Computed values

| Formula | Symmetry | Case | Method | Remark | net μ_spin per cell [μB] | Highest spin moment of any atom [μB] |
|---|---|---|---|---|---|---|
| Ga4TeSe2S | P3m1 | Sb substituting for S, 1 in 4 | r²SCAN+D3(BJ) | doubtful: the moment doesn't fit the electron count, so bands are partly filled on this k-mesh | 0.779 | 0.124 |
| Pb2As3O6Br | P21/m | arsenic-site silicon (site 1 of 3), 1-in-12 replacement | BEEF-vdW | - | 1 | 0.142 |
| AlMnTlF6 | P312 | fluorine-site chlorine, 1-in-18 replacement | PBEsol | - | 15 | 4.342 |
| Sc4InGa3N8 | P3m1 | neutral Sc vacancy (site 4 of 4), 48-atom cell | BEEF-vdW | - | 3 | 0.531 |
| LiTlPb2O6 | R3 | In substituting for Pb (site 2 of 2), 1 in 8 | r2SCAN | - | 1 | 0.166 |
| ZnP2O4H4 | Pmma | oxygen-site chlorine (2-fold site), 1-in-16 replacement | optB88-vdW | - | 1 | 0.175 |
| BiNa2SbTe4 | P2/m | antimony-site silicon, 1-in-4 replacement | rMS-RPBEl | - | 0.998 | 0.159 |
| C40 CrSi2 | P6222 | Au substituting for Si, 1 in 18 | r²SCAN+rVV10 | - | 3 | 0.910 |
| AgNCO | P21/m | silver-site tantalum, 1-in-8 replacement | vdW-DF2 | - | 2 | 1.074 |
| palmierite-type Ba3Nb2O8 | R-3m | Cs substituting for Ba (4-fold site), 1 in 6 | r2SCAN | - | 1 | 0.119 |
| NbCoSr2O6 | Fm-3m | oxygen-site arsenic, 1-in-24 replacement | PBEsol | doubtful: the moment doesn't fit the electron count, so bands are partly filled on this k-mesh | 7.37 | 2.659 |
| MgCu2SiSTe3 | Cm | I substituting for Te (site 1 of 2), 1 in 12 | PBEsol | doubtful | 0.333 | 0.075 |